Calculated properties

According to r2SCAN ΔSCF, a F monovacancy neighboring an O atom occupying a F lattice site (V_F–O_F) in CaF2 (space group Fm-3m) (charge 0, atom: Ca with 1 O at 2.21 Å and 6 F at 2.31 to 2.42 Å, 2.2 Å from the defect) (remark: such values missed their lab check, which had only other elements) has a Ca 2p binding energy shift with respect to the pristine bulk of -1.08 eV, an initial-state contribution to the Ca 2p core-level shift relative to the perfect crystal of -0.71 eV and a ΔE_B(Ca 2p) due to final-state effects (vs. the pristine host) of -0.37 eV.